First-principles data

ωB97M-V//ωB97X-D3(BJ) predicts that gaseous SnMe3(NSi2H6) (name: (disilylamido)trimethyltin) (remark: the ion is at best metastable) has a proportion of Sn 5p character in the extra electron's orbital in the optimised anion structure of 37 %, a proportion of Sn 5s character in the extra electron's orbital in the optimised anion structure of 19 %, a proportion of C 2p character in the extra electron's orbital in the optimised anion structure of 14 %, a proportion of N 2p character in the extra electron's orbital in the optimised anion structure of 9 %, a proportion of H 1s character in the extra electron's orbital in the optimised anion structure of 5 % and an excess-electron orbital weight outside the occupied free-atom shells (relaxed anion) of 5 %.
ωB97M-V//ωB97X-D3(BJ) gives gaseous SnH(NH2) (name: amidohydridotin) a proportion of Sn 5p character in the extra electron's orbital in the optimised anion structure of 91 %, a proportion of N 2p character in the extra electron's orbital in the optimised anion structure of 6 % and an RMS radius of the excess-electron orbital in the relaxed anion of 2.3 Å.
ωB97M-V//ωB97X-D3(BJ) gives gaseous SnHF2 (name: difluorohydridotin) a proportion of Sn 5p character in the extra electron's orbital in the optimised anion structure of 41 %, a proportion of Sn 5s character in the extra electron's orbital in the optimised anion structure of 25 %, a proportion of H 1s character in the extra electron's orbital in the optimised anion structure of 19 %, a proportion of F 2p character in the extra electron's orbital in the optimised anion structure of 12 % and an RMS radius of the excess-electron orbital in the relaxed anion of 1.9 Å.
ωB97M-V//ωB97X-D3(BJ) gives gaseous SnClI (name: chloroiodotin) a proportion of Sn 5p character in the extra electron's orbital in the optimised anion structure of 86 %, a proportion of I 5p character in the extra electron's orbital in the optimised anion structure of 6 %, a proportion of Cl 3p character in the extra electron's orbital in the optimised anion structure of 5 % and an RMS radius of the excess-electron orbital in the relaxed anion of 2.1 Å.
ωB97M-V//ωB97X-D3(BJ) gives gaseous SnH3(SiH3) (name: trihydrido(silyl)tin) (remark: the ion is at best metastable) a proportion of Sn 5p character in the extra electron's orbital in the optimised anion structure of 27 %, a proportion of Si 3p character in the extra electron's orbital in the optimised anion structure of 24 %, a proportion of H 1s character in the extra electron's orbital in the optimised anion structure of 21 %, a proportion of Sn 5s character in the extra electron's orbital in the optimised anion structure of 14 %, a proportion of Si 3s character in the extra electron's orbital in the optimised anion structure of 10 % and an RMS radius of the excess-electron orbital in the relaxed anion of 2.6 Å.
ωB97M-V//ωB97X-D3(BJ) predicts that gaseous Sn(tBu)(NMe2)3 (name: (tert-butyl)tris(dimethylamido)tin) has a proportion of Sn 5p character in the extra electron's orbital in the optimised anion structure of 32 %, a proportion of N 2p character in the extra electron's orbital in the optimised anion structure of 28 %, a proportion of Sn 5s character in the extra electron's orbital in the optimised anion structure of 18 %, a proportion of C 2p character in the extra electron's orbital in the optimised anion structure of 7 %, a proportion of H 1s character in the extra electron's orbital in the optimised anion structure of 5 % and an excess-electron orbital weight outside the occupied free-atom shells (relaxed anion) of 5 %.
ωB97M-V//ωB97X-D3(BJ) predicts that gaseous SnCl(OH) (name: chloro(hydroxo)tin) has a proportion of Sn 5p character in the extra electron's orbital in the optimised anion structure of 87 %, a proportion of O 2p character in the extra electron's orbital in the optimised anion structure of 6 % and an RMS radius of the excess-electron orbital in the relaxed anion of 2.1 Å.
ωB97M-V//ωB97X-D3(BJ) gives gaseous SnH2Me2 (name: dihydridodimethyltin) (remark: the ion is at best metastable) a proportion of Sn 5p character in the extra electron's orbital in the optimised anion structure of 38 %, a proportion of H 1s character in the extra electron's orbital in the optimised anion structure of 18 %, a proportion of C 2p character in the extra electron's orbital in the optimised anion structure of 16 %, a proportion of Sn 5s character in the extra electron's orbital in the optimised anion structure of 15 %, a proportion of C 2s character in the extra electron's orbital in the optimised anion structure of 5 % and an excess-electron orbital weight outside the occupied free-atom shells (relaxed anion) of 8 %.